DFT results

hafnium monophosphide (P-6m2) / DFT-PBEsol / ΔEf: -1.16 eV per atom
NaPbPt6O8 (Pm-3) / DFT-PBEsol / bulk modulus B0: 205 GPa
TaBP2O9 (P2/c) / DFT-r2SCAN / mass per unit volume: 4.39 g/cm^3 / energy relative to the most stable decomposition products: 75 meV atom⁻¹ / E_coh: 6.16 eV per atom
(103) zirconium disilicide surface (P42/nmc) / DFT-r2SCAN / surface energy σ: 1.71 J/m2